rSCAN run on GaCuAsBr (I2₁2₁2₁) finished: theoretical lowest direct band-gap energy E_dir = 0.504 eV
revTPSS run on AgF₂H (R3̄m) finished: theoretical lowest direct band-gap energy E_dir = 1.667 eV
HSE06@PBE run on SbAsN₂, atomically thin sheet, +0.75% biaxial strain in its plane finished: theoretical lowest direct band-gap energy E_dir = 2.695 eV
HSE06@PBE run on Ge8SSe7 (Pm) finished: theoretical lowest direct band-gap energy E_dir = 1.277 eV
PBEsol+D3(BJ) run on ordered AlP₀.₆As₀.₄ (R3m) finished: theoretical lowest direct band-gap energy E_dir = 2.225 eV
HSE06@PBE run on Sn2GeSi3N8 (Pm), +2.25% shear strain between [010] and [100] finished: theoretical lowest direct band-gap energy E_dir = 3.224 eV
LDA run on TiZrHfSiO₈ (P2), +2% biaxial strain in the (100) plane finished: theoretical lowest direct band-gap energy E_dir = 2.632 eV
GGA-PBE run on zinc-blende GaN (F4̄3m) finished: theoretical lowest direct band-gap energy E_dir = 1.564 eV [experiment: band gap 3.3 eV (cubic)]